compound	space group	functional	reflectance at a wavelength of 450 nm [%]	reflectance at a wavelength of 550 nm [%]	reflectance at a wavelength of 633 nm [%]	reflectance at a wavelength of 650 nm [%]
LaRu2Ga2	I4/mmm	r²SCAN	49	51	50	50
MgIn3	Pm-3m	r²SCAN	90	90	90	90
Pd4Cu2Au3	C2/m	r²SCAN	55	60	64	65
Nb2O3F3	R-3m	r²SCAN	7	1	13	27
LaMg11Al	C2/m	r²SCAN	76	76	78	78
BaNiRhSn2	I-4m2	r²SCAN	41	45	47	45
Zn3Ga	P2_1/m	r²SCAN	80	76	76	76
PdPtCu4	Cmcm	r²SCAN	56	62	64	64
Sr4PdGa3	Pmm2	r²SCAN	46	46	52	53
Hf5Co2Au	I4/mcm	r²SCAN	50	54	58	58
Nb4InC2Se	P-6m2	r²SCAN	48	46	50	52
CaCu2Au4	I4/mmm	r²SCAN	55	60	68	70